Ge1 O8 Ti1 Zr2 in Cm (at 15 GPa) was studied in LAK (remark: doubtful), where its electron effective mass equals 3.28 mₑ.
TiTaNbNi₉ intermetallic in P4mm was studied in GGA-PBE, where its density equals 9.594 g/cm3, its mean nearest-neighbour (NN) spacing equals 2.573 angstrom, its a-axis lattice constant equals 3.660 angstrom, its lattice parameter c equals 10.98 angstrom and its mean distance between the nickel site and the 12 closest atoms equals 2.588 angstrom.
Within PET-OMat-S (machine-learned potential), lanthanum manganese vanadium oxide (La₂MnVO₆) in R3̄ is found to have an elastic stiffness coefficient c44 of 4.99 GPa.
Within WC, half-Heusler ScNiSb is found to have a calculated smallest valence-to-conduction band gap at the same k-point of 1.265 eV.
Within r²SCAN, a freestanding sheet of Mo1 S3 Se3 W2 (+3.6% uniaxial strain in its plane, at right angles to a shortest lattice vector, other dimensions held) is found to have a mean nearest-neighbour (NN) spacing of 2.457 angstrom, a height difference Δz between the highest and lowest atoms of 3.355 angstrom, a shortest Se nearest-neighbour distance of 2.533 angstrom and a maximum first-shell bond length around selenium of 2.579 angstrom.
tetragonal InTe (-2.25% uniaxial strain along [110]) was studied in GGA-PBE, where its ⟨ε⊥⟩ equals 0.440 %.
Within HSE06, ordered Si₀.₁₂₅Ge₀.₈₇₅ in P4̄3m (+2% biaxial strain in the (110) plane, other dimensions held) (remark: doubtful: the step to a band edge, which was taken from another method's bands, may not hold here) is found to have a calculated bandgap energy of 0.44 eV.
B1 In3 P4 in P4̄3m was studied in GGA-PBEsol, where its Poisson's ratio (Hill) equals 0.286, its Vickers hardness (empirical model) equals 6.189 GPa, its longitudinal sound speed in the polycrystalline material equals 5.398 km/s, its vt (polycrystal) equals 2.954 km/s and its ΘD (elastic) equals 354.5 K.
FeIr₃ intermetallic in Pm3̄m was studied in revPBE (remark: not the ground state), where its average DOS within approximately ±0.2 eV of the Fermi level equals 1.192 states/eV per atom, its Fermi velocity averaged over the Fermi surface equals 3.036 10⁵ m/s, its spin polarization near the Fermi level equals 34.09 % and its largest on-site spin moment equals 2.829 μB.
HfZrVN3 in Imm2 (+2% biaxial strain in the (001) plane) was studied in GGA-PBEsol, where its a-axis lattice constant equals 3.179 angstrom, its cell length b equals 4.521 angstrom, its lattice parameter c equals 9.177 angstrom, its density equals 9.132 g/cm3, its mean nearest-neighbour (NN) spacing equals 2.182 angstrom and its shortest N nearest-neighbour distance equals 2.169 angstrom.
Within rVV10, ordered Sn₀.₅Ge₀.₅STe in Pm (remark: doubtful: it includes the strain energy of another functional's geometry) is found to have a formation energy per atom of -0.13 eV per atom.
Within GGA-PBEsol, ordered MgS₀.₅Se₀.₂₅Te₀.₂₅ in Imma (Imma order with 46% unlike pairs) is found to have a density of 3.793 g/cm3, a mean nearest-neighbour (NN) spacing of 2.672 angstrom, an a-axis lattice constant of 7.695 angstrom, a cell length b of 7.698 angstrom and a lattice parameter c of 10.87 angstrom.
C5 Si1 Sn2 in R3m was studied in GGA-PBE, where its average DOS within approximately ±0.2 eV of the Fermi level equals 0.084 states/eV per atom.
Within PET-OMAD-S (machine-learned potential), tungsten oxide (WO₃) in Pm3̄m (+1% biaxial strain in the (001) plane) is found to have a lowest zone-center optical phonon frequency (negative if imaginary) of -245.7 cm^-1.
Within HSE06@PBE, orthorhombic NaOH (+3% biaxial strain in the (001) plane) is found to have a calculated smallest valence-to-conduction band gap at the same k-point of 4.603 eV.
Within PBE+D3(BJ), InGaS2 in P63mc is found to have a density of 4.327 g/cm3, a mean nearest-neighbour (NN) spacing of 2.442 angstrom, an a-axis lattice constant of 3.725 angstrom, a lattice parameter c of 15.88 angstrom and a mean distance between the sulfur site and the 3 closest atoms of 2.442 angstrom.
Within r²SCAN, hafnium silver carbide (HfAg₃C) in Pm3̄m is found to have an average DOS within approximately ±0.2 eV of the Fermi level of 0.858 states/eV per atom, a shear modulus (VRH average) of 9.14 GPa, a VRH-averaged elastic modulus E of 26.82 GPa, an elastic stiffness coefficient c11 of 138.3 GPa, an elastic stiffness coefficient c12 of 135.3 GPa and an elastic stiffness coefficient c44 of 23.58 GPa.
Within GGA-PBEsol, CaHfCu₁₀ intermetallic in P6/mmm is found to have a density of 8.537 g/cm3, a mean nearest-neighbour (NN) spacing of 2.508 angstrom, an a-axis lattice constant of 4.875 angstrom, a lattice parameter c of 8.070 angstrom and a mean first-shell distance at the Cu site of 2.543 angstrom.
F2 Ge1 in P2₁2₁2₁ (+1.5% uniaxial strain along [001]) was studied in HSE06@PBE, where its calculated smallest valence-to-conduction band gap at the same k-point equals 5.582 eV.
Within HSE06@PBE, InGa2AlO6 in R3 (+2% biaxial strain in the (0001) plane) is found to have a calculated bandgap energy of 3.67 eV.
ErCoAl intermetallic in Amm2 was studied in GGA-PBE, where its average volume per atom equals 17.1 Å³ per atom.
ordered Sn₀.₅Si₀.₅O₂ in Ima2 was studied in rigid-ion Morse (force field), where its lowest zone-center optical phonon frequency (negative if imaginary) equals -89.64 cm^-1.
CdSSe4 in Pmn21 (+0.8% uniaxial strain along [100]) was studied in r2SCAN+D3(BJ) (remark: doubtful), where its electron effective mass equals 1.20 mₑ.
hexagonal close-packed Tl (-1% biaxial strain in the (0001) plane) was studied in PET-OMAD-S (machine-learned potential), where its lowest zone-center optical phonon frequency (negative if imaginary) equals 25.10 cm^-1.